DFT results

- YAu5 in F-43m, neutral Y vacancy, 24-atom cell: r2SCAN meta-GGA density of electronic states g(E) within roughly 0.4 eV on either side of the Fermi level 0.402 states/eV per atom
- FeMo₃B₄ in Pm, monoclinic: HISS density of electronic states g(E) within roughly 0.4 eV on either side of the Fermi level 0.261 states/eV per atom, spin polarization near E_F -6.97 %, maximum atom-resolved spin moment 3.129 μB